Simulation summary

| compound | system | theory | remark | result |
|---|---|---|---|---|
| the aqueous cleavage of the Si-N bond of Si(NH2)F2-N(SiH3)2 (a cluster model of silicon nitride) by HF | 3 further explicit waters, etchant at 1 mol/L, associative path | r²SCAN-D4/SMD//B3LYP-D4 | this method missed its lab check; the change with temperature is unreliable; ωB97M-V's Si-N barriers are far below those from measured etch rates | lg(k/s⁻¹) per bond from Eyring theory at 80 °C and c(etchant) = 1 mol/L 6.7 |
| the aqueous cleavage of the Si-Cl bond of Si(OSiH3)(OH)2-Cl (a cluster model of SiO2 with leftover Cl) by HF | 3 further explicit waters, etchant at 1 mol/L, associative path | r²SCAN-D4/SMD//B3LYP-D4 | this method missed its lab check; the change with temperature is unreliable | lg(k/s⁻¹) per bond from Eyring theory at 80 °C and c(etchant) = 1 mol/L 5.6 |
| aqueous oxidation of the Si-Si bond of SiH-Si across the dimer of a nine-atom cage cut from Si(100) and capped with H (a cluster model of silicon) by peracetic acid | 3 additional explicit water molecules, 1 M etchant, single-step oxidation | LC-ωPBE-D3(BJ)/SMD//B3LYP-D4 | this method missed its lab check; the change with temperature is unreliable | lg(k/s⁻¹) per bond from Eyring theory at 80 °C and c(etchant) = 1 mol/L -7.9 |
| acidic Si–C hydrolysis (cluster: Si(CH3)2(OH)-CH3, model for: low-k SiCOH, etchant: aq. H3O⁺) | microsolvated by 3 additional H2O, c(etchant) = 1 mol/L, dissociative path | LC-ωPBE-D3(BJ)/SMD//B3LYP-D4 | this method missed its lab check; the change with temperature is unreliable; probably too high, as the hydronium must stay beside the bond | lg(k/s⁻¹) per bond from Eyring theory at 80 °C and c(etchant) = 1 mol/L -12.4; lg(k/s⁻¹) per bond from Eyring theory at 160 °C and c(etchant) = 1 mol/L -9.4 |
| Si-H bond oxidation by H2O2 in aqueous solution (Si cluster model Si(SiH3)2F-H) | 1 M etchant, +3 explicit H2O, multi-step oxidation | LC-ωPBE-D3(BJ)/SMD//B3LYP-D4 | this method missed its lab check; the change with temperature is unreliable | lg(k/s⁻¹) per bond from Eyring theory at 80 °C and c(etchant) = 1 mol/L -6.8 |
| Si–Ge bond cleavage in SiH2(OH)-GeH3 (a cluster model of SiGe) by HF in aqueous solution | associative pathway, 3 additional explicit waters, etchant concentration 1 mol/L | DLPNO-CCSD(T)/CBS//B3LYP-D4 plus ωB97M-V/SMD solvation | this method missed its lab check; the change with temperature is unreliable; ωB97M-V's barriers for Ge and SiGe are far above those from measured etch rates | lg(k/s⁻¹) per bond from Eyring theory at 80 °C and c(etchant) = 1 mol/L 1.1 |
| aqueous-phase oxidation of SiH(SiH3)2-SiH3 (a model cluster for silicon) by ClO⁻ at the Si-Si bond | 3 additional explicit water molecules, 1 M etchant, single-step oxidation | LC-ωPBE-D3(BJ)/SMD//B3LYP-D4 | this method missed its lab check; the change with temperature is unreliable | lg(k/s⁻¹) per bond from Eyring theory at 80 °C and c(etchant) = 1 mol/L 0.0 |
| the aqueous oxidation of the Si-Ge bond of Si(GeH3)(OH)2-GeH3 (a cluster model of SiGe) by HOCl | 3 further explicit waters, etchant at 1 mol/L, multistep oxidation | PBE0-D3(BJ)/SMD//B3LYP-D4 | this method missed its lab check; the change with temperature is unreliable; ωB97M-V's barriers for Ge and SiGe are far above those from measured etch rates | lg(k/s⁻¹) per bond from Eyring theory at 80 °C and c(etchant) = 1 mol/L 0.4 |
| acidic Si–C hydrolysis (cluster: Si(OH)3-CH3, model for: low-k SiCOH, etchant: aq. H3O⁺) | microsolvated by 3 additional H2O, c(etchant) = 1 mol/L, dissociative path | DLPNO-CCSD(T)/CBS//B3LYP-D4 plus ωB97M-V/SMD solvation | this method missed its lab check; the change with temperature is unreliable; probably too high, as the hydronium must stay beside the bond | lg(k/s⁻¹) per bond from Eyring theory at 80 °C and c(etchant) = 1 mol/L -16.2; lg(k/s⁻¹) per bond from Eyring theory at 160 °C and c(etchant) = 1 mol/L -12.7 |
| aqueous Si-H hydrolysis of the SiGe model cluster Si(GeH3)2(SiH3)-H by H2O | associative pathway in pure water, 3 extra explicit H2O | LC-ωPBE-D3(BJ)/SMD//B3LYP-D4 | this method missed its lab check; the change with temperature is unreliable | log10 k (Eyring, per bond, k in s⁻¹, 80 °C, pure water) -9.8; log10 k (Eyring, per bond, k in s⁻¹, 160 °C, pure water) -7.2 |
| H3O⁺-promoted acid hydrolysis of the B–O bond of the BF2–OSi(OH)3 cluster in water (model of borosilicate glass) | associative pathway, 3 additional explicit waters, etchant concentration 1 mol/L | ωB97M-V/C-PCM//B3LYP-D4 | this method missed its lab check; the change with temperature is unreliable; rough, as its top isn't a saddle; a lower path may exist; probably too high, as the hydronium must stay beside the bond | lg(k/s⁻¹) per bond from Eyring theory at 80 °C and c(etchant) = 1 mol/L 2.4; lg(k/s⁻¹) per bond from Eyring theory at 160 °C and c(etchant) = 1 mol/L 2.6 |
| water-induced In–N bond scission in aqueous In(OH)2(H2O)-NHIn(OH)2(H2O) (a molecular model of InN) | extra explicit H2O: 3, medium: pure water, reaction: hydrolysis | r²SCAN-D4/SMD//B3LYP-D4 | this method missed its lab check; the change with temperature is unreliable; the metal has fewer neighbors than in many solids, so may react far more easily than its film; the metal may hold too few waters; ωB97M-V's barriers on metals are below measured ones; forms with a further bridge, which can be much lower, were left out | log10 k (Eyring, per bond, k in s⁻¹, 80 °C, pure water) 4.0; log10 k (Eyring, per bond, k in s⁻¹, 160 °C, pure water) 5.7 |
| the aqueous cleavage of the Ti-N bond of Ti(NH2)3-NHTi(NH2)3 (a cluster model of a nitrogen-rich nitride of Ti) by HF with H3O⁺ | 3 further explicit waters, etchant at 1 mol/L, its parts already together, a path on which the metal first binds the new group | PBE0-D3(BJ)/SMD//B3LYP-D4 | this method missed its lab check; the change with temperature is unreliable; the vibrations don't confirm a saddle; a lower path may exist; the metal has fewer neighbors than in many solids, so may react far more easily than its film; the metal may hold too few waters; ωB97M-V's barriers on metals are below measured ones; forms with a further bridge, which can be much lower, were left out | per-bond log10 TST rate (rate in s⁻¹) for 1 M preassociated etchant at T = 80 °C -4.9 |
| Si–O bond cleavage in SiH2(OSiH3)–OSiH3 (HSQ cluster model) by HF in aqueous solution | associative pathway, 3 additional explicit waters, etchant concentration 1 mol/L | ωB97M-V/C-PCM//B3LYP-D4 | this method missed its lab check; the change with temperature is unreliable | lg(k/s⁻¹) per bond from Eyring theory at 80 °C and c(etchant) = 1 mol/L 1.9 |
| Ge–O scission in Ge(OH)3-OH by HF2⁻(aq) | associative pathway, 3 additional explicit waters, etchant concentration 1 mol/L | ωB97M-V/C-PCM//B3LYP-D4 | this method missed its lab check; the change with temperature is unreliable | lg(k/s⁻¹) per bond from Eyring theory at 80 °C and c(etchant) = 1 mol/L 8.9 |
| the aqueous cleavage of the In-O bond of In(OH)2(H2O)-OIn(OH)2(H2O) (a cluster model of In2O3) by H2O2 (keeping its O-O bond) | 3 further explicit waters, etchant at 1 mol/L, a path on which the metal first binds the new group | ωB97M-V/C-PCM//B3LYP-D4 | this method missed its lab check; the change with temperature is unreliable; the metal has fewer neighbors than in many solids, so may react far more easily than its film; the metal may hold too few waters; ωB97M-V's barriers on metals are below measured ones; forms with a further bridge, which can be much lower, were left out | lg(k/s⁻¹) per bond from Eyring theory at 80 °C and c(etchant) = 1 mol/L 5.6 |
| aqueous cleavage of the Si-N bond of Si(NH2)2-NH in the ring Si(NH2)2NH(SiH2NH) (a cluster model of silicon nitride) by water | associative pathway in pure water, 3 extra explicit H2O | r²SCAN-D4/SMD//B3LYP-D4 | this method missed its lab check; the change with temperature is unreliable; ωB97M-V's Si-N barriers are far below those from measured etch rates | log10 k (Eyring, per bond, k in s⁻¹, 80 °C, pure water) 2.5; log10 k (Eyring, per bond, k in s⁻¹, 160 °C, pure water) 2.9 |
| the aqueous oxidation of the Ge-H bond of Ge(GeH3)2(OH)-H (a cluster model of germanium) by HO2⁻ | 3 further explicit waters, etchant at 1 mol/L, one-step oxidation | ωB97M-V/C-PCM//B3LYP-D4 | this method missed its lab check; the change with temperature is unreliable; B3LYP-D4 and ωB97M-V disagree, so the saddle may be misplaced; probably too high, as this functional overestimates saddles with a long O-O bond; ωB97M-V's barriers for Ge and SiGe are far above those from measured etch rates | lg(k/s⁻¹) per bond from Eyring theory at 80 °C and c(etchant) = 1 mol/L -8.3 |
| wet-etch step in which aqueous H2O2 breaks the Nb-O bond of the Nb2O5 cluster model NbO(OH)2-ONbO(OH)2 while keeping its own O-O bond | 3 extra explicit H2O, [etchant] = 1 M, incoming ligand coordinates to the metal first | ωB97M-V/C-PCM//B3LYP-D4 | this method missed its lab check; the change with temperature is unreliable; the metal has fewer neighbors than in many solids, so may react far more easily than its film; the metal may hold too few waters; ωB97M-V's barriers on metals are below measured ones; forms with a further bridge, which can be much lower, were left out | lg(k/s⁻¹) per bond from Eyring theory at 80 °C and c(etchant) = 1 mol/L 10.7 |
| Si–N bond-breaking reaction between OH⁻ and SiF2-NH in the Si3N4 model ring SiF2NH(SiH2NH)2 under aqueous conditions | associative pathway, 3 additional explicit waters, etchant concentration 1 mol/L | LC-ωPBE-D3(BJ)/SMD//B3LYP-D4 | this method missed its lab check; the change with temperature is unreliable; ωB97M-V's Si-N barriers are far below those from measured etch rates | lg(k/s⁻¹) per bond from Eyring theory at 80 °C and c(etchant) = 1 mol/L 2.0 |
| Si–O bond cleavage in SiH3–OSiH3 (HSQ cluster model) by HF2⁻ in aqueous solution | associative pathway, 3 additional explicit waters, etchant concentration 1 mol/L | DLPNO-CCSD(T)/CBS//B3LYP-D4 plus ωB97M-V/SMD solvation | this method missed its lab check; the change with temperature is unreliable | lg(k/s⁻¹) per bond from Eyring theory at 80 °C and c(etchant) = 1 mol/L 1.2 |
| H3PO4-mediated Si–N bond hydrolysis in Si(NH2)3–N(CH3)SiH3 (SiCN cluster model) in water | associative pathway, 3 additional explicit waters, etchant concentration 1 mol/L | r²SCAN-D4/SMD//B3LYP-D4 | this method missed its lab check; the change with temperature is unreliable; probably overstates the barrier, as another protonated group would leave first; rough, as its top isn't a saddle; B3LYP-D4 and ωB97M-V disagree, so the saddle may be misplaced; ωB97M-V's Si-N barriers are far below those from measured etch rates | lg(k/s⁻¹) per bond from Eyring theory at 80 °C and c(etchant) = 1 mol/L 2.4; lg(k/s⁻¹) per bond from Eyring theory at 160 °C and c(etchant) = 1 mol/L 4.3 |
| aqueous cleavage of the Si-F bond of Si(OSiH3)(OH)2-F (a cluster model of fluorinated SiO2) by acid hydrolysis with H3O⁺ | associative pathway, 3 additional explicit waters, etchant concentration 1 mol/L | LC-ωPBE-D3(BJ)/SMD//B3LYP-D4 | this method missed its lab check; the change with temperature is unreliable; probably too high, as the hydronium must stay beside the bond | lg(k/s⁻¹) per bond from Eyring theory at 80 °C and c(etchant) = 1 mol/L -4.1; lg(k/s⁻¹) per bond from Eyring theory at 160 °C and c(etchant) = 1 mol/L -3.0 |
| In–N bond cleavage in In(OH)2(H2O)-NH2 (a cluster model of InN) by HF in aqueous solution | 3 extra explicit H2O, [etchant] = 1 M, incoming ligand coordinates to the metal first | ωB97M-V/C-PCM//B3LYP-D4 | this method missed its lab check; the change with temperature is unreliable; the metal has fewer neighbors than in many solids, so may react far more easily than its film; the metal may hold too few waters; ωB97M-V's barriers on metals are below measured ones | lg(k/s⁻¹) per bond from Eyring theory at 80 °C and c(etchant) = 1 mol/L 5.3 |
| aqueous cleavage of the B-N bond of B(OH)2-NHBH2 (a cluster model of boron nitride) by F⁻ | associative pathway, 3 additional explicit waters, etchant concentration 1 mol/L | DLPNO-CCSD(T)/CBS//B3LYP-D4 plus ωB97M-V/SMD solvation | this method missed its lab check; the change with temperature is unreliable | lg(k/s⁻¹) per bond from Eyring theory at 80 °C and c(etchant) = 1 mol/L -6.4 |
| Ge-Cl cleavage by HF(aq) in Ge(OH)3-Cl | associative pathway, 3 additional explicit waters, etchant concentration 1 mol/L | r²SCAN-D4/SMD//B3LYP-D4 | this method missed its lab check; the change with temperature is unreliable | lg(k/s⁻¹) per bond from Eyring theory at 80 °C and c(etchant) = 1 mol/L 7.5 |
| the aqueous cleavage of the Si-O bond of Si(OSiH3)3-OH (a cluster model of SiO2) by H2O2 (keeping its O-O bond) | 3 further explicit waters, etchant at 1 mol/L, associative path | ωB97M-V/C-PCM//B3LYP-D4 | this method missed its lab check; the change with temperature is unreliable | lg(k/s⁻¹) per bond from Eyring theory at 80 °C and c(etchant) = 1 mol/L -3.0 |
| Si–C bond cleavage by aqueous HF2⁻ in the low-k organosilicate cluster model SiF3-CH3 | associative pathway, 6 additional explicit waters, etchant concentration 1 mol/L | LC-ωPBE-D3(BJ)/SMD//B3LYP-D4 | this method missed its lab check; the change with temperature is unreliable | lg(k/s⁻¹) per bond from Eyring theory at 80 °C and c(etchant) = 1 mol/L -5.8 |
| the aqueous oxidation of the Si-H bond of SiH3-H by H2O2 | 3 further explicit waters, etchant at 1 mol/L, one-step oxidation | DLPNO-CCSD(T)/CBS//B3LYP-D4 plus ωB97M-V/SMD solvation | this method missed its lab check; the change with temperature is unreliable | lg(k/s⁻¹) per bond from Eyring theory at 80 °C and c(etchant) = 1 mol/L -9.7 |
| Al–N bond scission in Al(OH)2(H2O)-NHAl(OH)2(H2O), a molecular model of AlN, via acidic hydrolysis with H3O⁺ in water | 3 extra explicit H2O, [etchant] = 1 M, hydrolysis pathway | r²SCAN-D4/SMD//B3LYP-D4 | this method missed its lab check; the change with temperature is unreliable; the metal has fewer neighbors than in many solids, so may react far more easily than its film; the metal may hold too few waters; ωB97M-V's barriers on metals are below measured ones; forms with a further bridge, which can be much lower, were left out | lg(k/s⁻¹) per bond from Eyring theory at 80 °C and c(etchant) = 1 mol/L 4.2; lg(k/s⁻¹) per bond from Eyring theory at 160 °C and c(etchant) = 1 mol/L 6.0 |
| the aqueous cleavage of the Si-O bond of Si(OSiH3)3-OH (a cluster model of SiO2) by F⁻ with NH4⁺ | 3 further explicit waters, etchant at 1 mol/L, its parts already together, associative path | ωB97M-V/C-PCM//B3LYP-D4 | this method missed its lab check; the change with temperature is unreliable | per-bond log10 TST rate (rate in s⁻¹) for 1 M preassociated etchant at T = 80 °C 2.0 |
| water attack with Si–N bond rupture, facilitated by H3PO4 in aqueous solution, on Si(OH)-NH at a corner of the Si4(NH)6 cage (a silicon nitride cluster with H on all other corners) | associative pathway, 3 additional explicit waters, etchant concentration 1 mol/L | ωB97M-V/C-PCM//B3LYP-D4 | this method missed its lab check; the change with temperature is unreliable; ωB97M-V's Si-N barriers are far below those from measured etch rates | lg(k/s⁻¹) per bond from Eyring theory at 80 °C and c(etchant) = 1 mol/L 5.0; lg(k/s⁻¹) per bond from Eyring theory at 160 °C and c(etchant) = 1 mol/L 6.4 |